First-principles data

An ordered monolayer of the alkyne C20H38 (R-C≡CH → RCC* + ½ H2, R = octadecyl) on pristine NiAl(110) (coverage 4.33 molecules nm⁻², 1 per surface cell) was studied in rev-vdW-DF2 (remark: this kind of calculation missed its lab check), where its monolayer thickness (from the uncoated surface's top atom to the molecules', not counting H) equals 20.0 Å.
An ordered monolayer of the amine C4H11N (R-NH2 → RNH2*, R = butyl) on clean Pt(111) (coverage 5 molecules nm⁻², 1 per surface cell) was studied in rev-vdW-DF2 (remark: this kind of calculation missed its lab check), where its monolayer thickness (from the uncoated surface's top atom to the molecules', not counting H) equals 6.5 Å.
Within rev-vdW-DF2, an ordered monolayer of the thiol C12H26S (R-SH → RS* + H*, R = dodecyl, H* on a surface anion) on bare hexagonal La2O3(0001) (coverage 3.74 molecules nm⁻², 2 per surface cell) (remark: this kind of calculation missed its lab check; includes a rearrangement of the surface) is found to have a monolayer thickness (from the uncoated surface's top atom to the molecules', not counting H) of 12.4 Å.